HSE06 gives a peroxide defect formed by hole self-trapping (charge state +2) in amorphous In-Ga-Zn-O (In:Ga:Zn = 3:2:1) (on atoms within a few Å of an O site at the top of the valence band, originally bonded to Zn at 1.90 Å, Ga at 1.90 Å, Zn at 1.97 Å, In at 2.18 Å) (remark: a learned potential made the glass; not checked against measurements, and a related check on crystals missed; a single hole may be bound too weakly; one site in one model; includes a lasting rearrangement of the glass) an effective correlation energy U_eff of -0.31 eV.